Computed values

| Formula | Space group | Method | Lasting local moment by DMFT on the frontier bands [μB] |
|---|---|---|---|
| Mo2O3 | R-3c | r2SCAN+DMFT on the frontier bands at 600 K, paramagnetic | 2.8 |